We ran r2SCAN meta-GGA on Ta3Nb7 (space group C2/m) (+1% equibiaxial strain in (010), other strain components zero) and found that its ⟨dNN⟩ is 2.858 angstrom, its shortest bond length from Ta to its first coordination sphere is 2.849 angstrom and its d_max from Ta to its first coordination shell is 2.914 angstrom.
We ran r²SCAN+SOC on Ag6CdAl (space group P4/mmm) and found that its volume per atom is 17.3 A^3/atom.
When CsKInBi (space group R3m) is calculated with AK13, the calculated VBM–CBM gap is 0.98 eV.
When GaBiO2 (space group C2/m) is calculated with DFT (PBEsol), the volume per atom is 14.4 A^3/atom.
We ran EAM (force field) on NiAl3 (space group Pmmm) ((001)-plane biaxial strain: -1.6%) and found that its volume per atom is 13.8 A^3/atom.
We ran HISS on La10Ag8ZnCu (space group I4/mmm) and found that its average DOS within approximately ±0.4 eV of the Fermi level is 0.729 states/eV per atom.
When Sc4Ir3 (space group R-3m) ([11-20] axis strained uniaxially by +0.5%) is calculated with r²SCAN+D3(BJ)-ATM, the average DOS within approximately ±0.2 eV of the Fermi level is 0.583 states/eV per atom.
We ran DFT (PBEsol) on Cd3ZnS4 (space group P-43m) and found that its hole conductivity effective mass (directional harmonic mean) is 0.306 m₀.
When YCo2Ga2 (space group I4/mmm) is calculated with DFT (PBEsol), the volume per atom is 15.7 A^3/atom.
When V3Ga3Al2 (space group Pmmm) is calculated with DFT (PBEsol), the average DOS within approximately ±0.2 eV of the Fermi level is 0.780 states/eV per atom, the G_Hill is 71.04 GPa, the Hill-averaged Young's modulus is 182.6 GPa, the ν_VRH is 0.285, the longitudinal sound speed in the polycrystalline material is 6.188 km/s and the polycrystalline shear wave velocity is 3.391 km/s.
When La2TaN3O (space group Immm) is calculated with r2SCAN meta-GGA, the cell parameter a is 3.986 angstrom, the unit cell dimension b is 4.062 angstrom, the cell length c is 12.84 angstrom, the calculated density is 8.254 g cm⁻³ and the ⟨dNN⟩ is 2.147 angstrom.
We ran DFT (PBEsol) on YBiO4 (space group I41/amd) and found that its lowest optical-branch frequency at the BZ center (negative for an imaginary mode) is -37.06 cm-1.